DFT results

formula	space group	case	method	remark	result
Si(100)-(2×1):Cl with Cl–Si–Si–Cl dimers	-	In atom (in C2H6In; bonded to 2 C, and to Cl of the surface) of reacted InMe3 (split into C2H6ClIn (with Cl from the slab, with no bond to the surface) and CH3 (on Si)), coverage 0.85 per nm²	r2SCAN on r2SCAN+rVV10 geometries	other products may be lower	ground-state Bader charge of In 1.28 e; Bader charge on In in the core-hole state, including the charge of the hole 1.66 e; Bader electrons gained by the adsorbate upon core-hole creation (overestimates the charge transfer) 0.27
amorphous Al$_2$O$_3$ with 7.2 OH/nm²	-	reaction [C2H2N3]* + Mo(CO)6 → [C2H2N3]Mo(CO)5* + CO at a full inhibitor layer of 1,2,4-triazole (bound by triazole + OH* → C2H2N3* + H2O; 2.7 per nm²), 1.11 nm² cell	r2SCAN+rVV10	not checked against measurements; one patch of a glass that a learned potential made; the slab has a lower form	ΔE$_{rxn}$ (separated reactants → adsorbed products) 0.20 eV; overall energy change of reaction from isolated reactants to isolated products 0.41 eV
Nb	Im-3m	substitutional Ta on the Nb site at the 1/2⟨111⟩ screw dislocation, Burgers vector 1/2⟨111⟩, line along ⟨111⟩, one defect per 8.5 Å of line	DFT-PBEsol	-	Ta nearest-neighbour distance in bulk 2.84 Å; net charge on the tantalum atom from Löwdin population analysis, in the bulk 0.08 e
C	Fd-3m	substitutional Ga atom, charge -1	DFT-r2SCAN	-	Ga displacement from the ideal lattice site 0.00 Å
Pd on Ta's site in amorphous Ru50Ta50	-	mean over sites	PBEsol on r2SCAN geometries	the same calculation in r2SCAN missed its lab check; a learned potential made the glass; only 2 sites gave a value; sites were chosen for an easy hop of the host's atom	activation energy of the vacancy hop relative to that of Ta itself (difference in barriers minus vacancy binding) 0.28 eV
Mo(110), with half a layer of O in threefold hollows (2×1)	-	C atom (in C6H13S; bonded to 3 H and C) of reacted HexSH (split into C6H13S (on Mo) and H (on Mo)), coverage 0.89 per nm²	PBEsol ΔSCF on r2SCAN+rVV10 geometries	its lab check passed, but had no case like this; other products may be lower; the hole is probably overscreened in this small cell	C 1s core-level binding energy relative to E$_F$ (calibrated against one experimental peak) 284.41 eV
transition structure for formation of MoClF$_5$ and Al(CH$_3$)$_2$F via gas-phase ligand exchange of MoF$_6$ with Al(CH$_3$)$_2$Cl	-	singlet path, step 1 of 2	ωB97X-D3(BJ)	-	Mo–F distance (bond broken in the reaction) 1.93 Å; bond order (Mayer) of the Mo–F bond broken on going from reactants to products 0.58; Al–Cl distance (bond broken in the reaction) 2.16 Å; bond order (Mayer) of the Al–Cl bond broken on going from reactants to products 0.95; Mo-Cl bond distance (bond that forms during the reaction) 3.45 Å; MBO of the Mo–Cl bond that forms in the reaction 0.17
amorphous InGaO_x (In/Ga = 3/1)	-	O atom (neighbours Ga at 1.85 Å (which has 5 O), Ga at 1.92 Å (5 O), In at 2.19 Å (6 O)), defect-free, quenched sample 4	HSE06 ΔSCF on r2SCAN geometries	not checked against measurements; a learned potential made the glass	core-electron binding energy shift ΔCEBE of O 1s from the O mean in the defect-free film -0.55 eV
substrate-free ZrO$_2$ film with a thickness of 8 cation layers, cut parallel to the (101) plane of the polar Pca21 crystal	-	polar axis c, 1×2 cell, with 3 × (OH⁻ added on the positive face and H⁺ added on the negative face) per 74 Å² cell	r2SCAN+rVV10	the same calculation in HSE06 missed its lab check; sensitive to the arrangement of H; the k-mesh can miss a band edge	ionization energy from the bulk VBM at the positive polar surface 6.45 eV; bulk-referenced IP on the negative side of the polarization 5.53 eV
Be-doped rock-salt MgO (6 Be replacing Mg in 16 formula units)	-	one quasi-random cell, stress-free, space group P1, pseudocubic axes a ≤ b ≤ c, single domain at 0 K and fixed strain	DFT (LDA)	not checked against measurements; the rock-salt cell is probably only metastable; the rock-salt cell is far from its ideal form; r2SCAN+rVV10 misses the rise in permittivity seen in real (Be,Mg)O films	effective dielectric constant along the c axis over a ±1 MV/cm field range 10.2; induced polarization along c at 1 MV/cm 0.81 μC/cm²; stored energy density at 1 MV/cm along the c axis 0.41 J/cm³
amorphous indium gallium zinc oxide with an atomic ratio of In:Ga:Zn = 4:2:3	-	O atom (bonded to 2 In and 2 Zn; 3.62 Å from the defect) at interstitial H (charge -1; as a hydroxyl; nearest metals Zn at 2.4 Å, Zn at 2.6 Å, Ga at 2.7 Å, In at 2.8 Å and In at 2.8 Å)	HSE06 on r2SCAN geometries	such values missed their lab check; a learned potential made the glass; metals trap two of the electrons, and in HSE06 such forms are almost never as stable as charge +1	oxygen-17 quadrupolar coupling C_Q -2.11 MHz
substrate-free HfO$_2$ film 4 cation layers thick, cut parallel to the (110) plane of the tetragonal P42/nmc crystal	-	indexed on a 3.6 × 3.6 × 5.2 Å cell, in-plane lattice relaxed, with areas as cut, bare, held to its symmetry	r2SCAN+rVV10	not checked against measurements; keeps its phase only while its symmetry is held	specific surface energy (mean of both faces) 2.43 J/m²; energy with respect to the bulk monoclinic (P21/c) phase 1113.8 meV per cation; absolute electrostatic potential energy difference between the vacuum regions on either side of the slab 0.00 eV
gaseous dmap	-	name: 1-dimethylamino-2-propoxyl radical	B2GP-PLYP-D3(BJ)//ωB97X-D3(BJ)	-	AEA 1.89 eV
CdTe	F-43m	CTB on (111), a rotation twin, under 3% tensile strain along the plane's normal, counting the work against that constant stress	DFT-r2SCAN	not checked against measurements	planar fault energy 3.2 mJ/m²
face-centered cubic Au	-	substitutional vanadium atom	DFT-PBEsol	-	local magnetic moment on the solute atom 2.2 μ_B; change in total magnetic moment due to the defect 3.1 μ_B
Nb$_5$Se$_4$	I4/m	r2SCAN structure	LAK + Boltzmann transport with a constant relaxation time	the same calculation in r2SCAN missed its lab check on Hall coefficients for a constant mean free path	ordinary Hall effect (OHE) coefficient in a weak a-axis magnetic field at 295 K (negative for electrons) -1.68 ×10⁻¹⁰ m³/C; ordinary Hall resistivity per unit field ρ$_H$/B at 295 K for weak B along c (negative for electron-like conduction) -5.98 ×10⁻¹⁰ m³/C; low-field ordinary Hall constant at 295 K, averaged over field directions (positive if hole-like) -3.11 ×10⁻¹⁰ m³/C
AlMe3 adsorbed on InP(100)-(2×2), ending in P dimers with one H each	-	coverage 0.72 per nm², intact	RPBE-D3//r2SCAN+rVV10	not checked against measurements; counts from the monomer, though the vapour can be largely dimers; at best metastable, as a reacted form is lower in r2SCAN+rVV10	E$_{ads}$ (negative for stable adsorption) -1.01 eV
[Co(OH)]⁺ → [OH]⁺ + Co (gas phase)	-	-	ωB97M-V//ωB97X-D3(BJ)	not checked against measurements	dissociation energy (T = 0 K) 8.69 eV
gaseous InBrI	-	name: bromoiodoindium	CCSD(T)//ωB97X-D3(BJ)	not checked against measurements	vertical ionization energy 8.30 eV; IE_ad 7.58 eV; AEA 3.34 eV
bare Ru(0001)	-	reaction SiH2(NEt2)2 → SiH(NEt2)2* + H* (SiH2(NEt2)2 = bis(diethylamino)silane), 1.57 nm² cell	RPBE//r2SCAN+rVV10	not checked against measurements	ΔE$_{rxn}$ (separated reactants → adsorbed products) -1.45 eV
gaseous ScOCl	-	name: chlorooxoscandium	binary-encounter-Bethe (BEB) theory on Hartree-Fock orbitals with an ωB97M-V threshold	not checked against measurements; Hartree-Fock's electronic state may differ from DFT's	k$_{iz}$ (Maxwellian, T$_e$ = 2 eV) 2.2e-16 m³/s; k$_{iz}$ (Maxwellian, T$_e$ = 3 eV) 1.9e-15 m³/s; k$_{iz}$ (Maxwellian, T$_e$ = 5 eV) 1.3e-14 m³/s; k$_{iz}$ (Maxwellian, T$_e$ = 10 eV) 6.3e-14 m³/s
SiH$_2$Cl$_2$(ads) on clean Cu(111)	-	coverage 1.14 per nm², intact	rev-vdW-DF2	the same calculation in r2SCAN+rVV10 missed its lab check	E$_{ads}$ (negative for stable adsorption) -0.43 eV
gaseous SiH3(NCO)	-	name: (isocyanato)silane	binary-encounter-Bethe (BEB) theory on Hartree-Fock orbitals with an ωB97M-V threshold	not checked against measurements	maximum total electron-impact ionization cross section 8.05 Å²; electron energy at which the ionization cross section peaks 80 eV
gaseous Sc(OMe)2	-	name: dimethoxoscandium	ωB97M-V//ωB97X-D3(BJ)	-	Sc 4s character of the vertically ionized orbital 63 %; Sc 3d character of the vertically ionized orbital 23 %; proportion of the orbital losing an electron on vertical ionization that is not described by the free atoms' occupied shells 12 %; root-mean-square orbital radius r$_{rms}$ of the electron removed by vertical ionization 1.9 Å